Q: What does PET-OMat-S (machine-learned potential) give for neutral Ti on the La site in sodium lanthanum titanate (R3) (40-atom cell, from the pure elements)?
A: The energy of formation is 2.81 eV.

Q: What does r2SCAN give for a neutral Na vacancy (site 2 of 3) in Na5O6Pu (C2/m) (36-atom cell, from the pure elements) (remark: doubtful)?
A: The energy of formation is 4.31 eV.

Task: estimate the PBEsol result for neutral Cu on the Ge site in CaCu2GaGe (Imm2) (25-atom cell, from the pure elements).
Answer: energy of formation 1.13 eV

Task: estimate the MACE-MPA-0 (machine-learned potential) result for a neutral Al vacancy (next to 8 Al, 2 Cu and 2 Ta) in Al6CuTa (P4/mmm) (32-atom cell, from the pure elements).
Answer: energy of formation 0.83 eV

Task: estimate the MACE-MPA-0 (machine-learned potential) result for a neutral Cu vacancy (6-fold site) in Cu2ZnO4 (R3m) (28-atom cell, from the pure elements).
Answer: energy of formation 3.89 eV

Q: What does WC give for a neutral S vacancy (next to 4 Cd) in Cd2MgS3 (P3m1) (24-atom cell, from the pure elements) (remark: doubtful: it includes the strain energy of another functional's geometry)?
A: The energy of formation is 2.97 eV.

Q: What does r2SCAN give for neutral Pd on the Ag site in AgPdZr4 (P4/mmm) (24-atom cell, from the pure elements)?
A: The energy of formation is -1.04 eV.

Task: estimate the PBEsol result for a neutral N self-interstitial in HfN6Ta5 (P-3m1) (48-atom cell, from the pure elements).
Answer: energy of formation 3.18 eV